DFT results

SevenNet-l3i5 (machine-learned potential) predicts that Ca1 Se3 Ti1 [Pm3̄m, no. 221] has a volume of 25.1 Å³/atom.
SevenNet-l3i5 (machine-learned potential) gives Cl5 Cs2 In1 [P4/mmm, no. 123] a VRH shear modulus G of 4.22 GPa, an isotropic Young's modulus in the Voigt–Reuss–Hill (VRH) scheme of 10.92 GPa, a second-order elastic constant C11 of 14.53 GPa, a second-order elastic constant C12 of 1.38 GPa, a second-order elastic constant C13 of 5.51 GPa and a second-order elastic constant C33 of 35.06 GPa.